Simulation summary

| formula | space group | system | theory | remark | result | measured |
|---|---|---|---|---|---|---|
| rhombohedral Cd₄SnSe₃Te₂ | R3m | - | GGA-PBEsol | - | formation energy from the elements -0.39 eV atom⁻¹ | - |
| hexagonal zirconium disilicide (ZrSi₂) | P6/mmm | - | HSE06 | - | calculated band gap E_g 0.00 eV | ZrSi2 (phase not stated): band gap = 0 eV (metallic, no gap) |
| ScCu2Au2Sn | Imm2 | - | r²SCAN | doubtful: the cell and its end members may not have kept one structure | alloy formation enthalpy from the F4̄3m parent compounds ScCu₄Sn and ScAu₄Sn -46.61 meV per atom | - |
| tetragonal CsNaHgSe₂ | I4̄m2 | - | HSE06 | - | ρ_calc 5.456 g/cc; average distance from each atom to its closest neighbor 3.004 Å; a-axis length 4.581 Å; lattice constant c 14.92 Å; mean bond length between the Se site and its 4 nearest neighbours 2.783 Å | - |
| monoclinic Cu₂HgSiS₄ | Pc | +1.5% shear strain between [001] and [010] | GGA-PBEsol | without LO-TO splitting | highest phonon wavenumber at q = 0 (without LO–TO splitting) 504 cm-1 | - |
| YCuSe2 | R-3m | - | LDA | - | formation energy from the elements -1.04 eV atom⁻¹ | - |
| BaLaZn2Sn2 | P-3m1 | - | PET-OMat-S (machine-learned potential) | - | frequency of the lowest Γ-point optical mode (negative values denote imaginary frequencies) 61.14 cm-1 | - |
| trigonal CoNi₃Cu₈ | P3̄m1 | - | PET-OMat-S (machine-learned potential) | - | formation energy from the elements 0.04 eV atom⁻¹ | - |
| Ba2CN2O | R-3m | - | WC | doubtful: it includes the strain energy of another functional's geometry | formation energy from the elements -1.38 eV atom⁻¹ | - |
| Ta2NiAl3 | R-3m | - | MS-B86bl | - | mean atomic volume 14.7 Å³/atom | - |
| AlBN2 | Pmc21 | -1% biaxial strain in the (001) plane | HSE06 | - | calculated minimum direct energy gap 6.224 eV | - |
| orthorhombic Cu₂HgGeSe₂Te₂ | Fmm2 | +0.8% biaxial strain in the (010) plane | LDA | - | density of states within about 0.2 eV of the Fermi energy 0.116 states/eV per atom; strain energy per atom 1.101 meV per atom; average in-plane normal stress (+ tensile, − compressive) 0.852 GPa | - |